compound; system; theory; remark; result
amorphous Si3N4 with surface densities of 4.3 NH2 and 4.3 NH per nm²; "reaction Mo(CO)6 → MoC6O6(NH2)* (in which the surface's Si-N bond parts, with what it took from the surface in brackets) at a full inhibitor layer of butanoic acid (bound by nPrCOOH + NH2* → C4H7O2* + NH3; 4.3 per nm²), 1.16 nm² periodic slab model"; HSE06-D3(BJ)//r2SCAN+rVV10; "not checked against measurements; an unconfirmed saddle; its edge-sharing tetrahedra may be unusually reactive; one patch of a glass that a learned potential made; the slab has a lower form"; "saddle-point energy relative to the isolated reactants 1.90 eV; ΔE‡ (from the adsorbed state) 2.42 eV; ETS(inhibited) − ETS(uninhibited), each at its best site 1.02 eV"
reaction TaCp(CO)* → Ta(CO)* + (Cp)* on N-terminated ε-TaN(10-11); -; optB88-vdW//rev-vdW-DF2; "the same calculation in rev-vdW-DF2 missed its lab check; no saddle, and the path may rise further"; energy of the highest point on the proposed path relative to the adsorbed reactant 1.52 eV
InGaZnO4 (amorphous, low density, 5.53 g/cm³); "O atom (bonded to 2 In and 1 Zn; 3.23 Å from the defect) at an O vacancy holding one H (charge +1; as H on metal; the missing O was bonded to 3 In and 1 Ga; nearest metals Ga at 1.9 Å, In at 2.5 Å, In at 2.5 Å, In at 2.6 Å and Ga at 3.3 Å)"; DFT-r2SCAN; "such values missed their lab check; a learned potential made the glass"; "NQCC C_Q for ¹⁷O 4.86 MHz; η (EFG) 0.59"
m-hafnium oxide; oxygen-site selenium, O site with Hf coordination number 3 and average bond distance 2.08 Å, supercell moment 0 μB for charge +2, 1 μB for charge +1; DD-r2SCAN; "it has rearranged away from the named sites; a lower electronic state was found; one charge is never the lowest (negative U); such values missed their lab check"; "Franck–Condon shift dFC in charge state +2, from the geometry of charge state +1 2.03 eV; Huang–Rhys factor in charge state +2, starting from the geometry of charge state +1 55; energy of the effective phonon mode at charge +2, 1D configuration coordinate for the +2/+1 transition 34 meV; Franck–Condon shift dFC in charge state +1, from the geometry of charge state +2 2.18 eV; Huang–Rhys factor in charge state +1, starting from the geometry of charge state +2 90; energy of the effective phonon mode at charge +1, 1D configuration coordinate for the +2/+1 transition 22 meV"
lone Zn adatom on a single pseudomorphic Zn layer supported on Cu(111); -; transition-state theory on r2SCAN+rVV10; "not checked against measurements; the added element's arrangement is assumed; only a scale, as the barrier is under 3 kT"; "surface-diffusion hop rate per path, lowest-barrier direction, 25 °C 4.7e+11 s⁻¹; surface-diffusion hop rate per path, lowest-barrier direction, 100 °C 5.7e+11 s⁻¹; surface-diffusion hop rate per path, lowest-barrier direction, 250 °C 7.1e+11 s⁻¹; surface-diffusion hop rate per path, lowest-barrier direction, 400 °C 7.9e+11 s⁻¹"
CH3NCH2 adspecies on the Si termination of tetragonal MoSi2(112); -; r2SCAN+rVV10//rev-vdW-DF2; the same calculation in rev-vdW-DF2 missed its lab check on binding energies; "harmonic ΔG_ads at 200 °C, 10 Pa -0.46 eV; harmonic ΔG_ads at 300 °C, 10 Pa -0.18 eV; harmonic ΔG_ads at 400 °C, 10 Pa 0.09 eV"
bare Si(100), with buckled dimers (p(2×2)); reaction AlMe3 → AlMe2* + Me* (dissociative adsorption), 1.18 nm² cell; r2SCAN+rVV10; not checked against measurements; "ΔE from reactants at infinite separation to product -2.72 eV; reaction energy (from the separated reactants to the product, at the best site found) -2.86 eV"
a-Al2O3 functionalized with OH at 7.2 groups/nm²; "surface O atom (bonded to 2 Al; 2.2 Å below the adsorbate-free surface's top heavy atom) beside reacted CF2 (turned into CH2F2O (with H2O from the slab, with no bond to the surface)), at a coverage of 0.90/nm²"; r2SCAN ΔSCF on r2SCAN+rVV10 geometries; "its lab check passed, but had no case like this; one small patch, and a learned potential made the glass; the surface is metastable, as it has a lower form; other products may be lower"; "O 1s binding energy (referenced to the vacuum level of the adsorbate-free surface, calibrated to one measured line) 535.57 eV; O 1s binding energy shift relative to the substrate peak -0.46 eV; O 1s BE shift from the substrate line (initial-state part only) -0.48 eV; relaxation contribution to the O 1s chemical shift with respect to the substrate peak 0.02 eV"
Ru(s) formation from Ru(CH2CHCHCH2)(CO)3(g) and 11 O3(g) with 7 CO2(g), 3 H2(g) and 11 O2(g) as by-products; -; r2SCAN+rVV10//rev-vdW-DF2; this method missed its lab check, putting depositions too far uphill; "ΔEel for the reaction -42.44 eV; free energy change of the reaction at 200 °C, 1 bar of each gas -48.32 eV; free energy change of the reaction at 300 °C, 1 bar of each gas -49.48 eV; free energy change of the reaction at 400 °C, 1 bar of each gas -50.63 eV"
isolated neutral Cs–Cs atom pair; lowest-energy state found, with respect to the isolated atoms; scalar-relativistic PBE0; not checked against measurements; "interatomic potential at 0.8 Å 826.0 eV; interatomic potential at 0.9 Å 539.2 eV; interatomic potential at 1 Å 361.9 eV; interatomic potential at 1.1 Å 252.1 eV; interatomic potential at 1.2 Å 180.7 eV; interatomic potential at 1.3 Å 132.0 eV"
amorphous SiO2 with 4.1 OH per nm²; "reaction O-H* + WF6 → O-WF5* + HF at a full inhibitor layer of acetic acid (bound by AcOH + OH* → C2H3O2* + H2O; 3.4 per nm²), 1.45 nm² cell, gas at 10 Pa"; transition-state theory on ωB97M-V//r2SCAN+rVV10; "not checked against measurements; one patch of a glass that a learned potential made; the slab has a lower form; with estimated vibrations"; "lg(r_net / s⁻¹) per site, competing pathways excluded, T = 250 °C -16.1; lg(r_net / s⁻¹) per site, competing pathways excluded, T = 400 °C -12.7; lg(r_net / s⁻¹) per site, competing pathways excluded, T = 550 °C -10.6"
the gas-phase dissociative ionization e⁻ + SiMe(OMe)2 → SiMe(OMe) + OCH3⁺ (rearranged) + 2 e⁻; -; PBE0-D3(BJ)//ωB97X-D3(BJ); not checked against measurements; Eth (thermochemical, 0 K) 10.66 eV
the reaction RuH2(PF3)4(g) + SiH3CH3(g) → RuSi(s) + 4 PF3(g) + 2 H2(g) + CH4(g); -; ωB97M(2) with measured sublimation enthalpies and rev-vdW-DF2's formation energy of the solid; the same calculation in ωB97M-V missed its lab check; reaction enthalpy at 298 K 0.99 eV
amorphous Ta2O5 with 4.7 OH per 100 Å² of surface; "reaction O-H* + Hf(NMe2)4 → O-Hf(NMe2)3* + HNMe2 (Hf(NMe2)4 = tetrakis(dimethylamido)hafnium) at a full inhibitor layer of trimethoxy(propyl)silane (bound by Si(nPr)(OMe)3 + H* → SiC5H13O2* + CH4O; 1.6 per nm²), less one molecule per cell,, supercell area 1.27 nm², p_gas = 10 Pa"; transition-state theory on HSE06-D3(BJ)//r2SCAN+rVV10; "not checked against measurements; one patch of a glass that a learned potential made; the slab has a lower form; with estimated vibrations"; "Arrhenius activation energy for product desorption into the gas phase at 250 °C 0.61 eV; log10 k_des (k_des in s⁻¹) for the gaseous product at 250 °C 12.4"
stack of amorphous Al2O3 between TaN(001) electrodes with 4.8 extra O atoms/nm²; the stack's interface 2; DFT-r2SCAN; "one small model of the interface; the same calculation in HSE06 failed its lab check"; metal–dielectric conduction band offset (CBO) relative to EF 1.77 eV
clean W(110) surface; "C atom (in C2H5; bonded to 3 H and C, and to W of the surface) of reacted EtI (split into C2H5 (on W) and I (on W)), at a coverage of 0.88/nm²"; r2SCAN+rVV10; other products may be lower; "smallest bonded C–H distance 1.09 angstrom; maximum bond distance r_max(C–H) 1.15 angstrom; C–C bond length 1.53 angstrom; adsorbate–substrate bond distance d(C–W) 2.52 angstrom; height along the surface normal, measured from the adsorbate-free slab's topmost heavy atom 2.6 angstrom"